Al$_{3}$MnNi$_{2}$ (110) surface in P4/mmm, #123, 7.9 Å thick film / DFT (r2SCAN) / work function Φ 4.8 eV
Ru$_{2}$Ti$_{3}$ (101) surface in P4/mmm, #123, 9.0 Å thick film / DFT (LDA) / work function Φ 3.5 eV
Ca$_{3}$Ga$_{2}$Pt$_{4}$ (010) surface in C2/m, #12, 4.2 Å thick film / hybrid DFT (HSE06) / work function Φ 3.5 eV
Sr2Ca2Mg in I4/mmm, (110) surface, 14.7 Å film / rMGGAC (remark: doubtful: the run may have ended in a false, metastable or unconverged electronic or spin state) / work function Φ 2.7 eV